{"compound": "OH-terminated α-cristobalite SiO2(101) bearing 4.9 single Si–OH groups per square nanometer", "system": "surface O atom (bonded to H and Si, and to La of the adsorbate; 0.1 Å above the adsorbate-free surface's top heavy atom) beside intact adsorbed La(iPrCp)3, coverage 0.61 per nm²", "method": "r²SCAN ΔSCF on r²SCAN+rVV10 geometries", "remark": "its lab check passed, but had no case like this", "oxygen 1s ionisation energy referred to the adsorbate-free surface's vacuum level after calibration against a single measured line [eV]": 538.63, "XPS chemical shift of O 1s from the substrate component [eV]": 0.66, "O 1s initial-state shift vs. the substrate line [eV]": 0.69, "final-state (screening) contribution to the O 1s binding energy shift from the substrate line [eV]": -0.03}